Simulation summary

| compound | space group | case | theory | DOS within ~0.2 eV of EF [states/eV per atom] | strain-induced change in total energy [meV/atom] | avg. in-plane stress (+ = tension) [GPa] |
|---|---|---|---|---|---|---|
| La2YO3 | P-3m1 | +2.4% biaxial strain in the (0001) plane | DFT-LDA | 0.417 | 10.34 | 4.810 |